{"formula": "bare TiN(100) versus amorphous SiO2 with 4.1 OH per nm²", "case": "initial uptake of MoCl5 after the inhibitor pyrrole (100 Pa; a layer with a one-molecule gap in each cell wherever it stays), precursor at 10 Pa", "xc": "transition-state theory on optB88-vdW//r²SCAN+rVV10 (no better than guessing on published processes)", "remark": "r2SCAN+rVV10 missed its lab check on sticking probabilities; first steps on ideal surfaces, not a film's selectivity; one patch of a glass that a learned potential made; the slab has a lower form; this approach missed its lab check on selectivity; uptake on SiO2 is rough; uptake on TiN(100) may be too high", "log10(rate on TiN(100) / rate on SiO2) at 250 °C": 0.0, "log10(rate on TiN(100) / rate on SiO2) at 400 °C": 0.4}